Be4Br6ICl in P1, triclinic was studied in LAK (remark: doubtful: it includes the strain energy of another functional's geometry), where its energy of mixing from Be2Br3I and Be2Br3Cl in the Cm structure equals 2.925 meV/atom.